With HSE, we obtain for SrZn$_2$PbTeSe$_3$ in #6 a calculated lowest direct bandgap of 2.231 eV.